Computed values

Task: estimate the MACE-MPA-0+D3(BJ) (machine-learned potential) result for half-Heusler TiNiSn (F-43m).
Answer: formation energy -0.55 eV per atom